Calculated properties

| compound | symmetry | case | functional | remark | result |
|---|---|---|---|---|---|
| β-Ga2O3 | C2/m | Li on Ga's site next to Ti on Ga's site, charge +1, spin 1, on the Ga site with 4 O at a mean 1.84 Å and the Ga site with 6 O at a mean 2.00 Å, about C1 symmetry, nucleus: Ga with 4 O at 1.82 to 1.89 Å, 1.89 Å from the atom with the most spin | hybrid DFT (HSE06) | - | N↑ − N↓ in the atom's Voronoi cell -0.006 electrons; site-projected net spin of s character (PAW sphere) -0.005 electrons; PAW-sphere p spin population of the atom -0.010 electrons; d contribution to the site's PAW-sphere spin magnetisation 0.005 electrons |
| alpha-alumina | R-3c | pair made of a Cu interstitial and C substituting for O, charge 0, spin 1/2, about C1 symmetry, nucleus: Cu with 1 C at 1.91 Å, 5 O at 2.04 to 2.10 Å and 2 Al at 2.21 to 2.23 Å, part of the defect and with the most spin | DD-PBE0 on HSE06 geometries | - | N↑ − N↓ in the atom's Voronoi cell 0.430 electrons |
| rutile titanium dioxide | - | Ni substituting for Ti, charge +2, spin 1, about Cs symmetry, nucleus: Ti with 6 O at 1.81 to 2.20 Å, 2.2 Å from the atom with the most spin | PBEsol on HSE06 geometries | a lower, rearranged state exists; the ground state is unsure; not a gapped ground state in this method | N↑ − N↓ in the atom's Voronoi cell -0.026 electrons |
| monoclinic HfO2 | P21/c | N on O's site next to Sc on Hf's site, charge -1, spin 1/2, on the O site with 4 Hf at a mean 2.20 Å, about C1 symmetry, nucleus: Sc with 6 O at 2.02 to 2.24 Å and 1 N at 2.53 Å, part of the defect, 2.53 Å from the atom with the most spin | PBEsol on HSE06 geometries | this charge is never the stable one | N↑ − N↓ in the atom's Voronoi cell 0.027 electrons |
| 3C-silicon carbide | - | pair made of B substituting for Si and B substituting for C, 3C polytype, charge -1, spin 1/2, about C3v symmetry, nucleus: Si with 4 C at 1.88 to 1.89 Å, 4.79 Å from the atom with the most spin, mean of 3 alike | r2SCAN on HSE06 geometries | - | N↑ − N↓ in the atom's Voronoi cell 0.003 electrons |
| tetragonal zirconium silicate (ZrSiO₄) | I4₁/amd | pair made of a Zr monovacancy and P substituting for Si, charge 0, spin 1/2, about C1 symmetry, nucleus: Si with 4 O at 1.63 Å, 3.46 Å from the atom with the most spin | DD-PBE0 on HSE06 geometries | this charge is never the stable one | N↑ − N↓ in the atom's Voronoi cell 0.000 electrons |
| silicon (Si) | - | pair made of a vanadium interstitial and a substitutional Au impurity, charge 0, spin 1, about C3v symmetry, nucleus: Si with 3 Si at 2.34 to 2.41 Å, 1 Au at 2.44 Å and 1 V at 2.74 Å, 2.74 Å from the atom with the most spin, mean of 3 alike | DD-PBE0 on HSE06 geometries | - | N↑ − N↓ in the atom's Voronoi cell -0.026 electrons |
| ordered Hf₀.₅Zr₀.₅O₂ | Pc | pair made of W substituting for Hf and La substituting for Zr, polar orthorhombic phase, Hf and Zr in alternate (001) planes, charge -2, spin 3/2, about C1 symmetry, nucleus: O with 1 Hf at 2.05 Å, 1 W at 2.11 Å, 1 Zr at 2.18 Å and 1 La at 2.83 Å, 2.11 Å from the atom with the most spin | r2SCAN on HSE06 geometries | - | N↑ − N↓ in the atom's Voronoi cell 0.113 electrons |
| zinc-blende GaAs | F-43m | Au on Ga's site, charge 0, spin 1, about C3v symmetry, nucleus: Au with 4 As at 2.47 to 2.53 Å, part of the defect and with the most spin | PBEsol on HSE06 geometries | the ground state is unsure; sensitive to the k-mesh | N↑ − N↓ in the atom's Voronoi cell 0.266 electrons |
| cubic yttrium oxide | Ia-3 | pair made of a H interstitial and Al substituting for Y, charge +2, spin 1/2, on the Y site with 6 O at a mean 2.28 Å, about C1 symmetry, nucleus: Al with 4 O at 1.80 to 1.82 Å, part of the defect, 3.09 Å from the atom with the most spin | PBEsol on HSE06 geometries | - | N↑ − N↓ in the atom's Voronoi cell -0.003 electrons |
| diamond-cubic Ge | Fd-3m | interstitial Ti, at the measured lattice, charge +1, spin 3/2, about Td symmetry, nucleus: Ge with 4 Ge at 2.45 Å, 6.33 Å from the atom with the most spin, mean of 24 alike | r2SCAN on HSE06 geometries | - | N↑ − N↓ in the atom's Voronoi cell 0.005 electrons |
| α-quartz silica | - | pair made of Sn substituting for Si and Ge substituting for Si, charge -1, spin 1/2, about C1 symmetry, nucleus: Sn with 4 O at 1.97 to 2.08 Å, part of the defect and with the most spin | DD-PBE0 on HSE06 geometries | a lower, rearranged state exists | N↑ − N↓ in the atom's Voronoi cell 0.428 electrons |
| hexagonal lanthanum oxide | P-3m1 | pair made of an O monovacancy and Zr substituting for La, charge +2, spin 1/2, on the O site with 4 La at a mean 2.39 Å, about C3v symmetry, nucleus: La with 7 O at 2.37 to 2.72 Å, 3.92 Å from the atom with the most spin, mean of 3 alike | hybrid DFT (HSE06) | - | N↑ − N↓ in the atom's Voronoi cell 0.001 electrons |